{"compound": "YNbSi", "space_group": "P4/nmm", "system": "(100) surface, 7.9 Å film", "method": "r2SCAN", "nearest-neighbor distance averaged over all atoms [Å]": 2.748, "distance between the top and bottom atomic planes of the slab [Å]": 6.045, "shortest interatomic contact [Å]": 2.639}